DFT results

r2SCAN+U gives cubic Co1 O6 Sr2 Ta1 [Fm-3m] a K/μ of 1.57, a longitudinal acoustic velocity of 6.99 km s⁻¹, a transverse elastic wave velocity v$_{t}$ of 4.10 km s⁻¹, a mean sound velocity v$_{m}$ of 4.54 km s⁻¹, a T$_{Debye}$ of 595 K and a glass limit of κ$_{lat}$ of 1.6 W m-1 K-1.
r2SCAN+U gives cubic CaCu$_{3}$Fe$_{2}$Sb$_{2}$O$_{12}$ [Pn$\bar{3}$, no. 201] a K/μ of 1.98, a longitudinal acoustic velocity of 7.46 km s⁻¹, a transverse elastic wave velocity v$_{t}$ of 4.10 km s⁻¹, a mean sound velocity v$_{m}$ of 4.57 km s⁻¹, a T$_{Debye}$ of 619 K and a glass limit of κ$_{lat}$ of 1.8 W m-1 K-1.
DFT (r2SCAN) predicts that Na2LiRhH6 [P-3m1] has a K/μ of 1.46, a longitudinal acoustic velocity of 4.14 km s⁻¹, a transverse elastic wave velocity v$_{t}$ of 2.48 km s⁻¹, a mean sound velocity v$_{m}$ of 2.74 km s⁻¹, a T$_{Debye}$ of 362 K and a glass limit of κ$_{lat}$ of 0.99 W m-1 K-1.
DFT (r2SCAN) predicts that monoclinic Sc$_{3}$TeSe [P2$_{1}$/m, no. 11] (remark: metallic, and in good metals electrons carry most of the heat) has a K/μ of 2.13, a longitudinal acoustic velocity of 4.78 km s⁻¹, a transverse elastic wave velocity v$_{t}$ of 2.57 km s⁻¹, a mean sound velocity v$_{m}$ of 2.87 km s⁻¹, a T$_{Debye}$ of 302 K and a glass limit of κ$_{lat}$ of 0.69 W m-1 K-1.
DFT (r2SCAN) gives tetragonal Sr$_{2}$Zn$_{3}$As$_{2}$O$_{2}$ [I4/mmm, no. 139] a K/μ of 1.61, a longitudinal acoustic velocity of 4.86 km s⁻¹, a transverse elastic wave velocity v$_{t}$ of 2.83 km s⁻¹, a mean sound velocity v$_{m}$ of 3.14 km s⁻¹, a T$_{Debye}$ of 360 K and a glass limit of κ$_{lat}$ of 0.87 W m-1 K-1.
DFT (r2SCAN) predicts that rhombohedral barium zirconium oxide Ba$_{2}$Zr$_{7}$O$_{16}$ [R$\bar{3}$, no. 148] has a K/μ of 2.16, a longitudinal acoustic velocity of 7.16 km s⁻¹, a transverse elastic wave velocity v$_{t}$ of 3.83 km s⁻¹, a mean sound velocity v$_{m}$ of 4.28 km s⁻¹, a T$_{Debye}$ of 539 K and a glass limit of κ$_{lat}$ of 1.5 W m-1 K-1.
DFT (r2SCAN) gives monoclinic europium vanadium oxide EuV$_{2}$O$_{6}$ [C2/m, no. 12] a K/μ of 1.12, a longitudinal acoustic velocity of 4.10 km s⁻¹, a transverse elastic wave velocity v$_{t}$ of 2.62 km s⁻¹, a mean sound velocity v$_{m}$ of 2.88 km s⁻¹, a T$_{Debye}$ of 349 K and a glass limit of κ$_{lat}$ of 0.86 W m-1 K-1.
DFT (r2SCAN) predicts that orthorhombic PrMgRh intermetallic [Pnma, no. 62] (remark: metallic, and in good metals electrons carry most of the heat) has a K/μ of 2.82, a longitudinal acoustic velocity of 4.11 km s⁻¹, a transverse elastic wave velocity v$_{t}$ of 2.02 km s⁻¹, a mean sound velocity v$_{m}$ of 2.27 km s⁻¹, a T$_{Debye}$ of 240 K and a glass limit of κ$_{lat}$ of 0.58 W m-1 K-1.
DFT (r2SCAN) gives orthorhombic Ca$_{7}$Pd$_{2}$Au$_{2}$ intermetallic [Imm2, no. 44] (remark: metallic, and in good metals electrons carry most of the heat) a K/μ of 2.51, a longitudinal acoustic velocity of 3.58 km s⁻¹, a transverse elastic wave velocity v$_{t}$ of 1.83 km s⁻¹, a mean sound velocity v$_{m}$ of 2.05 km s⁻¹, a T$_{Debye}$ of 201 K and a glass limit of κ$_{lat}$ of 0.44 W m-1 K-1.
DFT (r2SCAN) predicts that trigonal barium calcium iridium oxide Ba$_{3}$CaIr$_{2}$O$_{9}$ [P$\bar{3}$m1, no. 164] (remark: metallic, and in good metals electrons carry most of the heat) has a K/μ of 1.83, a longitudinal acoustic velocity of 5.63 km s⁻¹, a transverse elastic wave velocity v$_{t}$ of 3.16 km s⁻¹, a mean sound velocity v$_{m}$ of 3.52 km s⁻¹, a T$_{Debye}$ of 434 K and a glass limit of κ$_{lat}$ of 1.1 W m-1 K-1.
DFT (r2SCAN) predicts that Hf2Ir6B [Fm-3m] (remark: metallic, and in good metals electrons carry most of the heat) has a K/μ of 1.86, a longitudinal acoustic velocity of 5.15 km s⁻¹, a transverse elastic wave velocity v$_{t}$ of 2.89 km s⁻¹, a mean sound velocity v$_{m}$ of 3.21 km s⁻¹, a T$_{Debye}$ of 392 K and a glass limit of κ$_{lat}$ of 1.0 W m-1 K-1.
DFT (r2SCAN) predicts that tetragonal Sr$_{2}$Pt$_{4}$ZnAl$_{3}$ intermetallic [P$\bar{4}$m2, no. 115] (remark: metallic, and in good metals electrons carry most of the heat) has a K/μ of 5.75, a longitudinal acoustic velocity of 3.71 km s⁻¹, a transverse elastic wave velocity v$_{t}$ of 1.40 km s⁻¹, a mean sound velocity v$_{m}$ of 1.58 km s⁻¹, a T$_{Debye}$ of 175 K and a glass limit of κ$_{lat}$ of 0.50 W m-1 K-1.
DFT (r2SCAN) gives Ba4Bi3F17 [P1] a K/μ of 2.32, a longitudinal acoustic velocity of 4.11 km s⁻¹, a transverse elastic wave velocity v$_{t}$ of 2.15 km s⁻¹, a mean sound velocity v$_{m}$ of 2.41 km s⁻¹, a T$_{Debye}$ of 286 K and a glass limit of κ$_{lat}$ of 0.74 W m-1 K-1.
DFT (r2SCAN) predicts that hexagonal RbSnIO$_{6}$ [P6$_{3}$22, no. 182] has a K/μ of 2.16, a longitudinal acoustic velocity of 4.33 km s⁻¹, a transverse elastic wave velocity v$_{t}$ of 2.32 km s⁻¹, a mean sound velocity v$_{m}$ of 2.59 km s⁻¹, a T$_{Debye}$ of 299 K and a glass limit of κ$_{lat}$ of 0.75 W m-1 K-1.
DFT (r2SCAN) gives cubic ScRuPdAl intermetallic [F$\bar{4}$3m, no. 216] (remark: metallic, and in good metals electrons carry most of the heat) a K/μ of 2.00, a longitudinal acoustic velocity of 6.02 km s⁻¹, a transverse elastic wave velocity v$_{t}$ of 3.30 km s⁻¹, a mean sound velocity v$_{m}$ of 3.68 km s⁻¹, a T$_{Debye}$ of 443 K and a glass limit of κ$_{lat}$ of 1.1 W m-1 K-1.
DFT (r2SCAN) gives TiAuZnAl [Pmmm] (remark: metallic, and in good metals electrons carry most of the heat) a K/μ of 1.99, a longitudinal acoustic velocity of 4.89 km s⁻¹, a transverse elastic wave velocity v$_{t}$ of 2.68 km s⁻¹, a mean sound velocity v$_{m}$ of 2.99 km s⁻¹, a T$_{Debye}$ of 356 K and a glass limit of κ$_{lat}$ of 0.91 W m-1 K-1.